DFT results

β-Si3N4 [P63/m], interstitial Si, charge +1, S6 symmetry by PBEsol at r2SCAN's lattice -> average distance between the defect Si atom and 6 neighboring N atoms 2.526 Å